Crystal, Case, Theory, Remark, Energy of the highest point on the proposed path relative to the adsorbed reactant [eV]
elementary step SiH4* → SiH3* + H* on Cl-covered Mo(110) with 8.9 preadsorbed Cl atoms per nm², slab cell with a surface area of 1.12 nm², rev-vdW-DF2, "this method missed its lab check on clean surfaces' barriers; an adsorbed state may be short-lived; it may split as it lands; the layer rearranges into a higher form than its reference, and a lower one may exist; the barrier may be far too high, as the top wasn't joined to the reactant; getting through the layer probably has a higher barrier; no saddle, as the path falls straight to the products", 0.39